{"formula": "rhombohedral Na2AgSbCl6", "sg": "R3, no. 146", "case": "neutral missing Sb atom (V_Sb), 40 atoms per supercell, pure elements as reference", "xc": "DFT-PBEsol", "remark": "doubtful", "defect formation energy [eV]": 3.13}
{"formula": "GeSi7C7Sn", "sg": "Pmm2", "case": "neutral F interstitial, 32-atom cell, from the pure elements", "xc": "DFT (r2SCAN)", "remark": "doubtful", "defect formation energy [eV]": -0.97}
{"formula": "monoclinic ordered ZnS0.25Se0.75", "sg": "Cm, no. 8", "case": "neutral missing Se atom (V_Se) (site 3 of 3), 32 atoms per supercell, pure elements as reference", "xc": "DFT (LDA)", "remark": "doubtful: it includes the strain energy of another functional's geometry", "defect formation energy [eV]": 3.86}
{"formula": "tetragonal Sc2NiIn8", "sg": "P4/mmm, no. 123", "case": "neutral B interstitial (B_i), 33 atoms per supercell, pure elements as reference", "xc": "hybrid DFT (HSE06)", "remark": "doubtful: it includes the strain energy of another functional's geometry", "defect formation energy [eV]": 2.11}
{"formula": "WMo5Al2", "sg": "P-4m2", "case": "neutral W vacancy, 32-atom cell, from the pure elements", "xc": "rVV10", "remark": "doubtful: it includes the strain energy of another functional's geometry", "defect formation energy [eV]": 2.91}
{"formula": "tetragonal Ca2AuCu", "sg": "P4/mmm, no. 123", "case": "neutral missing Ca atom (V_Ca), 32 atoms per supercell, pure elements as reference", "xc": "hybrid DFT (HSE06)", "remark": "doubtful: it includes the strain energy of another functional's geometry", "defect formation energy [eV]": 1.64}
{"formula": "orthorhombic perovskite KNbO3", "case": "neutral C interstitial (C_i), 30 atoms per supercell, pure elements as reference", "xc": "SevenNet-l3i5+D3(BJ) (machine-learned potential)", "defect formation energy [eV]": 4.72}
{"formula": "CaY2Te3", "sg": "P-3m1", "case": "neutral Te vacancy (next to 6 Y), 24-atom cell, from the pure elements", "xc": "DFT-PBEsol", "remark": "doubtful", "defect formation energy [eV]": 3.62}
{"formula": "tetragonal FeNi6Ge", "sg": "P4/mmm, no. 123", "case": "neutral missing Ge atom (V_Ge), 32 atoms per supercell, pure elements as reference", "xc": "MACE-MPA-0 (machine-learned potential)", "defect formation energy [eV]": 2.52}
{"formula": "monoclinic SrYAgSe3", "sg": "P2_1/m, no. 11", "case": "neutral missing Sr atom (V_Sr), 24 atoms per supercell, pure elements as reference", "xc": "SevenNet-0 (machine-learned potential)", "defect formation energy [eV]": 4.62}
{"formula": "tetragonal LaPdIn4Ga2", "sg": "P4/mmm, no. 123", "case": "neutral H interstitial (H_i), 32 atoms per supercell, pure elements as reference", "xc": "r²SCAN+D3(BJ)", "remark": "doubtful: a label or description may not fit the structure that was computed", "defect formation energy [eV]": 0.65}
{"formula": "Ba3CaSe4", "sg": "P4/mmm", "case": "neutral Se vacancy (next to 2 Ba and 4 Ca), 32-atom cell, from the pure elements", "xc": "hybrid DFT (HSE06)", "remark": "doubtful: it includes the strain energy of another functional's geometry", "defect formation energy [eV]": 4.63}
{"formula": "orthorhombic ordered Ga0.125Al0.875N", "sg": "Fmm2, no. 42", "case": "neutral missing Al atom (V_Al) (site 2 of 4), 48 atoms per supercell, pure elements as reference", "xc": "DFT (r2SCAN)", "defect formation energy [eV]": 8.47}
{"formula": "monoclinic IrNiSe4", "sg": "C2/m, no. 12", "case": "neutral missing Ir atom (V_Ir), 36 atoms per supercell, pure elements as reference", "xc": "N12", "remark": "doubtful: it includes the strain energy of another functional's geometry", "defect formation energy [eV]": 1.65}
{"formula": "Na2BaSiSe4", "sg": "I-42m", "case": "neutral Se-on-Na antisite, 32-atom cell, from the pure elements", "xc": "DFT (r2SCAN)", "defect formation energy [eV]": 3.85}
{"formula": "Bi2Sb4SeTe8", "case": "neutral Te-on-Bi antisite (next to 2 Se and 4 Te) in a sheet, 30-atom cell, from the pure elements", "xc": "DFT (r2SCAN)", "defect formation energy [eV]": 1.47}
{"formula": "hexagonal Hf6Zr2Mn", "sg": "P-62m, no. 189", "case": "neutral missing Hf atom (V_Hf) (14-fold site), 27 atoms per supercell, pure elements as reference", "xc": "TM", "remark": "doubtful: it includes the strain energy of another functional's geometry", "defect formation energy [eV]": 3.05}
{"formula": "rhombohedral Ti2Cr2CN3", "sg": "R-3m, no. 166", "case": "neutral missing Cr atom (V_Cr), 32 atoms per supercell, pure elements as reference", "xc": "hybrid DFT (HSE06)", "remark": "doubtful: it includes the strain energy of another functional's geometry", "defect formation energy [eV]": 2.66}
{"formula": "monoclinic ordered W0.75Mo0.25", "sg": "C2/m, no. 12", "case": "neutral missing Mo atom (V_Mo), 32-atom host supercell, Mo-rich regime", "xc": "MACE-MPA-0 (machine-learned potential)", "defect formation energy [eV]": 3.25}
{"formula": "triclinic Ca4Cu", "sg": "P-1, no. 2", "case": "neutral missing Ca atom (V_Ca) (10-fold site), 30-atom host supercell, Cu-rich regime", "xc": "vdW-DF-cx", "remark": "doubtful: it includes the strain energy of another functional's geometry", "defect formation energy [eV]": 1.23}
{"formula": "tetragonal K2HgSnSe4", "sg": "I-42m, no. 121", "case": "neutral missing Se atom (V_Se), 32 atoms per supercell, pure elements as reference", "xc": "PET-OMat-S+D3(BJ) (machine-learned potential)", "defect formation energy [eV]": 1.32}
{"formula": "orthorhombic ZrSnTe4", "sg": "Imma, no. 74", "case": "neutral antisite Sn on the Te sublattice (Sn_Te) (next to 1 Sn and 2 Zr), 24 atoms per supercell, pure elements as reference", "xc": "DFT (r2SCAN)", "defect formation energy [eV]": 0.80}
{"formula": "monoclinic Ga7PAs4Sb2", "sg": "C2, no. 5", "case": "neutral missing Sb atom (V_Sb) (site 1 of 2), 28 atoms per supercell, pure elements as reference", "xc": "PET-OMat-S (machine-learned potential)", "defect formation energy [eV]": 2.11}
{"formula": "triclinic MoSi3C4", "sg": "P1, no. 1", "case": "neutral missing C atom (V_C) (site 2 of 4), 32 atoms per supercell, pure elements as reference", "xc": "vdW-DF-C09", "remark": "doubtful: it includes the strain energy of another functional's geometry", "defect formation energy [eV]": 1.22}
{"formula": "triclinic GaAsS3Se", "sg": "P1, no. 1", "case": "neutral antisite Se on the S sublattice (Se_S) (site 3 of 3), 36 atoms per supercell, pure elements as reference", "xc": "WC", "remark": "doubtful: it includes the strain energy of another functional's geometry", "defect formation energy [eV]": 0.16}
{"formula": "trigonal Ti6CN", "sg": "P-31c, no. 163", "case": "neutral missing N atom (V_N), 48 atoms per supercell, pure elements as reference", "xc": "DFT (r2SCAN)", "defect formation energy [eV]": 4.53}
{"formula": "monoclinic CuIrS2", "sg": "P2_1/m, no. 11", "case": "neutral missing S atom (V_S) (site 2 of 2), 32 atoms per supercell, pure elements as reference", "xc": "hybrid DFT (HSE06)", "remark": "doubtful: it includes the strain energy of another functional's geometry", "defect formation energy [eV]": 2.49}
{"formula": "cubic ZrBi", "sg": "P2_13, no. 198", "case": "neutral missing Bi atom (V_Bi), 32-atom host supercell, Zr-rich regime", "xc": "SevenNet-l3i5 (machine-learned potential)", "defect formation energy [eV]": 1.14}
{"formula": "Mo3Ge4Si2", "sg": "C2/m", "case": "neutral Ge vacancy (next to 3 Ge, 5 Mo and 2 Si), 27-atom cell, from the pure elements", "xc": "DFT (r2SCAN)", "defect formation energy [eV]": 2.08}
{"formula": "cubic SrAu4Sb", "sg": "F-43m, no. 216", "case": "neutral antisite Sr on the Sb sublattice (Sr_Sb), 24 atoms per supercell, pure elements as reference", "xc": "LAK", "remark": "doubtful: it includes the strain energy of another functional's geometry", "defect formation energy [eV]": -1.85}
{"formula": "monoclinic ordered Ge0.75Si0.25C", "sg": "Pm, no. 6", "case": "neutral missing C atom (V_C) (site 1 of 4), 32 atoms per supercell, pure elements as reference", "xc": "DFT (r2SCAN)", "defect formation energy [eV]": -0.93}
{"formula": "tetragonal Sc8Ta", "sg": "I4/mmm, no. 139", "case": "neutral H interstitial (H_i), 27-atom host supercell, Ta-rich regime", "xc": "r²SCAN+SOC", "remark": "doubtful: it includes the strain energy of another functional's geometry", "defect formation energy [eV]": -0.82}